When Ta₇Cu₆ (R3̄m) (+0.5% biaxial strain in the (0001) plane) is calculated with ADP (force field), the volume is 15.7 Å³/atom.

We ran GW (G₀W₀@r2SCAN) on SrLaAgS₂Se (Cmcm) and found that its theoretical smallest direct gap is 2.961 eV.

We ran DFT (PBEsol) on Cu2InAlO4 (P2/m) (at 1.5 GPa) and found that its lowest optical phonon at the zone centre (negative if imaginary) is 53.82 cm⁻¹.

When zinc-blende BeTe (+1.2% uniaxial strain along [110]) is calculated with GFN1-xTB (tight binding), the volume is 21.6 Å³/atom.

We ran HSE06+D3 on Hf₂PtSe₃Te₃ (Cm) (+0.8% uniaxial strain along [100]) and found that its lattice constant a is 14.76 Å, its lattice constant b is 3.849 Å, its lattice constant c is 8.898 Å, its density is 8.092 g/cm³, its mean distance to the nearest neighbour is 2.634 Å and its shortest distance from Pt to its first shell of neighbours is 2.523 Å.

When Cu₅Au₅Sn₂ (P2) (at 2.5 GPa) is calculated with HSEsol, the volume is 15.2 Å³/atom.

When In₄NAs₃ (Pmm2) is calculated with DFT (r2SCAN), the lattice constant a is 4.115 Å, the lattice constant b is 8.327 Å, the lattice constant c is 5.757 Å, the density is 5.876 g/cm³, the mean distance to the nearest neighbour is 2.413 Å and the shortest distance from In to its first shell of neighbours is 2.201 Å.

We ran DFT (r2SCAN) on Ti₃MoCo₃Al (P6̄m2) and found that its volume is 13.7 Å³/atom.

When Ti₄InN₂S (P6̄m2) (+2.4% biaxial strain in the (11-20) plane, other dimensions held) is calculated with DFT (r2SCAN), the mean distance to the nearest neighbour is 2.283 Å, the shortest distance from Ti to its first shell of neighbours is 2.094 Å and the longest distance from Ti to its first shell of neighbours is 2.171 Å.

When SrMg5 (P6/mmm) is calculated with HSE12s, the volume is 28.2 Å³/atom.

We ran WC on CdNiO₂ (Pmmm) (on the lattice of MgNiO2) and found that its density of states within about 0.4 eV of the Fermi level is 0.277 states/eV per atom and its largest spin moment on one atom is 1.304 μB.

We ran PBEsol+D3(BJ) on Cu7Ag2 (P-31m) and found that its density of states within about 0.2 eV of the Fermi level is 0.254 states/eV per atom.